First-principles data

With PBEsol on rescaled r2SCAN geometries, we obtain for cleavage through a sheet of Os on Ir sites in the (111) plane of Ir (Fm-3m) (3.91 Os per nm² or 1 per 4 primitive cells of the plane, neutral cell, cut between atomic planes 2.22 Å apart) (remark: not checked against measurements) a change in the work of rigid separation from the pure host value, per osmium atom of 0.36 eV, an ideal cleavage strength (rigid separation, estimated at the opening where the r2SCAN stress peaks) of 46.5 GPa and a relative change in maximum cleavage stress with respect to the pristine crystal, estimated at the separation where the r²SCAN traction peaks of 3.9 %.